r²SCAN+rVV10 run on amorphous SiO2 with 4.1 OH per nm², band of the antisymmetric Si-C stretch of CH3 bonded to Si (mixed with the rock of CH3 bonded to Si; skeletal bend at Si bonded to two C, N and O; one mode per cell) at the reacting site after the step O-H* + SiMe3(NEt2) → O-SiMe2(NEt2)* + CH4, 1.5 nm² cell (remark: such values missed their lab check in r2SCAN+rVV10; one small patch, and a learned potential made the glass; the product may have lower forms) finished: harmonic vibrational wavenumber ν̃ = 799 cm^-1, harmonic frequency of the deuterated isotopologue (D replacing H) = 719 cm^-1